Computed values

With DFT (r2SCAN), we obtain for the (010) face of Ca$_{2}$Si$_{3}$ (Cmcm, No. 63) a surface energy of 0.5 J/m2.